Calculations on monoclinic RhRuS₄ in P2₁/c, #14 with DFT-r2SCAN yield a plasma frequency of 1.64 eV, a rms Fermi velocity of 2.36 ×10⁵ m/s, a resistivity times mean free path of 47.3 ×10⁻¹⁶ Ω m², a lowest plasma frequency of 0.99 eV, a highest plasma frequency of 2.32 eV and a resistivity times mean free path along best axis of 26.1 ×10⁻¹⁶ Ω m².